DFT results

Formula & Space group & System & Theory & Result \\
\hline
Mg2HgTe3 & P3m1 & - & r2SCAN+rVV10 & B$_{0}$ 40 GPa \\
trigonal CaHf$_{2}$N$_{3}$ & P$\bar{3}$m1, No. 164 & - & r2SCAN, from the optical spectrum & plasma frequency of the Drude term 4.58 eV \\
hexagonal Zr$_{2}$TiB$_{6}$ & P6/mmm, No. 191 & - & DFT (r2SCAN) & formation energy per atom -1.06 eV per atom \\
Cs3CdGaO4 & P212121 & - & DFT (r2SCAN) & net magnetization 0.00 μ_B/atom \\
monoclinic CaCo$_{2}$GeO$_{6}$ & C2/m, No. 12 & - & DFT (r2SCAN) & B$_{0}$ 129 GPa \\
CdIn & P4/mmm & (112) surface & r2SCAN+rVV10 & work function 4.03 eV \\
tetragonal Ca$_{3}$Ta$_{2}$Si & P4/nmm, No. 129 & - & DFT (r2SCAN) & density 5.29 g cm⁻³; energy relative to the most stable decomposition products 147 meV atom⁻¹; cohesive energy of the solid 4.63 eV per atom; DOS at E$_{F}$ 0.67 per eV per atom \\
cubic BaSrTiSnO$_{6}$ & F$\bar{4}$3m, No. 216 & - & PBE0 & computed bandgap 5.56 eV \\
MgZnO2 & R-3m & temperature: 300 & Boltzmann equation in the hybrid HSE06 & orientation-averaged phonon thermal conductivity at room temperature calculated with the HSE06 hybrid functional 10.9 W/m-K; lattice thermal conductivity along the least conductive direction at room temperature (BTE, HSE06) 9.55 W/m-K; ratio of maximum to minimum directional lattice thermal conductivity at room temperature from the Boltzmann transport equation with HSE06 1.22; average phonon broadening relative to mode frequency at room temperature from the BTE with the HSE06 hybrid functional 2.95 %; coherence fraction κ$_{C}$/κ$_{L}$ at room temperature (HSE06, BTE) 4.14 % \\
tetragonal Y$_{2}$Co$_{2}$C$_{3}$ & P$\bar{4}$m2, No. 115 & - & DFT (r2SCAN) & shear modulus 67 GPa; elastic modulus (E) 173 GPa \\
rhombohedral AlWO$_{3}$ & R3c, No. 161 & - & r2SCAN+U & B$_{0}$ 206 GPa \\
monoclinic BSb$_{3}$N & P2, No. 3 & - & DFT (r2SCAN) & net magnetization 0.00 μ_B/atom \\
trigonal InS$_{9}$ & P$\bar{3}$, No. 147 & - & time-dependent r2SCAN & main peak position of the TDDFT energy-loss function 18.8 eV \\
monoclinic Tl$_{2}$AgGa$_{3}$Al$_{4}$S$_{12}$ & P2$_{1}$, No. 4 & - & hybrid DFT (HSE06) & computed bandgap 3.60 eV \\
CsTa3O8 & R-3m & (10-14) surface & DFT (r2SCAN) & E$_{vac}$ − E$_{VBM}$ 6.56 eV \\
tetragonal YW$_{2}$Si$_{2}$C & P4/mmm, No. 123 & - & r2SCAN, intrinsic part, bands filled at 300 K & r2SCAN SHC -413 ħ/e S/cm; collinear spin Hall conductivity from r2SCAN with spins parallel to the spin current 165 ħ/e S/cm \\
rhombohedral Sc$_{7}$ZrO$_{4}$ & R3m, No. 160 & - & DFT (r2SCAN) & r2SCAN square-wire resistivity ρ (w = 8 nm, T = 300 K) 150.7 μΩ cm \\
cubic Ru$_{3}$In$_{2}$Sb$_{5}$ & I$\bar{4}$3m, No. 217 & (211) surface plane & r2SCAN+rVV10 & surface energy γ 1.21 J m-2 \\
Nb5As4 & I4/m & - & DFT (r2SCAN) & product λ⟨ω²⟩ of EPC constant and mean square phonon frequency in r2SCAN, with any SOC correction 160 meV²; logarithmic average phonon frequency ω$_{log}$ 19.7 meV \\
LiBeSb & P63mc & - & r2SCAN+rVV10 & formation energy per atom -0.33 eV per atom \\
monoclinic ZnMoO$_{4}$ & C2/m, No. 12 & - & r2SCAN with the gap of HSE06, with independent particles & max. principal RI (λ = 450 nm) 2.14 \\
orthorhombic Fe$_{2}$Zn & Immm, No. 71 & - & G0W0 from PBEsol & inelastic lifetime τ of 2 eV electrons from PBEsol-based G0W0 2.9 fs; PBEsol+G₀W₀ inelastic mean free path (IMFP) of 2 eV electrons 1.0 nm; PBEsol+G₀W₀ inelastic mean free path (IMFP) of 5 eV electrons 1.3 nm; quasihole lifetime at 2 eV from one-shot GW on top of PBEsol 2.5 fs; PBEsol+G₀W₀ inelastic mean free path (IMFP) of 2 eV holes 0.4 nm; ratio of majority-spin to minority-spin electron inelastic mean free paths at 2 eV (G0W0 on PBEsol) 18.3 \\
orthorhombic ordered Hg$_{0.25}$Zn$_{0.75}$Te & Pmn2$_{1}$, No. 31 & (210) surface plane & r2SCAN+rVV10 & surface energy γ 0.34 J m-2 \\
Fe4RuSi5 & P4/mmm & (110) surface, no spin & DFT (r2SCAN) & work function 4.97 eV \\